- CaFeNiAs2 (space group I-4m2): PET-OMat-S (machine-learned potential) (remark: not the ground state) lowest ω_opt(Γ) (< 0 if imaginary) 96.52 cm-1